DFT results

dried a-SiO₂ with strained, exposed Si sites and 1.4 free OH/nm², aniline adsorbed, surface cell area 1.45 nm² by transition-state theory on ωB97M-V//r2SCAN+rVV10 (remark: not checked against measurements; one patch of a glass that a learned potential made; the slab has a lower form) => Arrhenius activation energy of molecular desorption at 250 °C 1.72 eV, decadic logarithm of the molecular desorption rate constant in s⁻¹ at 150 °C -2.0, decadic logarithm of the molecular desorption rate constant in s⁻¹ at 250 °C 1.9, decadic logarithm of the molecular desorption rate constant in s⁻¹ at 350 °C 4.5, decadic logarithm of the molecular desorption rate constant in s⁻¹ at 450 °C 6.4